Calculated properties

galena (PbS) (space group Fm-3m), neutral O interstitial, 32-atom cell, S-rich
functional: MACE-MPA-0 (machine-learned potential)
defect formation energy: -0.72 eV